Calculated properties

| Compound | System | Functional | Remark | Impurity segregation energy at its preferred segregation site, relative to its preferred site in bulk iridium (negative if bound) [eV] |
|---|---|---|---|---|
| Mn impurity in a Σ3 [1-10](112) symmetric tilt boundary of FCC Ir | 1.38 solute atoms per nm² | r2SCAN | this method missed its lab check | -0.06 |